- InB2AlN4 (space group P-4m2): DFT-PBEsol (remark: without LO-TO splitting) top optical phonon 1012 cm⁻¹
- CdI2-type FeBr2 (space group P-3m1, No. 164), [11-20] axis strained by +2%, remaining dimensions unchanged: DFT (LDA) density of states within about 0.2 eV of the Fermi level 1.096 states/eV per atom, mean Fermi velocity 0.993 10⁵ m/s, spin polarisation near the Fermi level -100 %, largest spin moment on one atom 3.439 μB, energy relative to the unstrained cell 2.296 meV/atom, uniaxial stress, positive in tension 1.506 GPa [measured: unstrained FeBr2 (CdI2 type, P-3m1): ordered moment 4.4 μB (for Fe, extrapolated to 0 K)]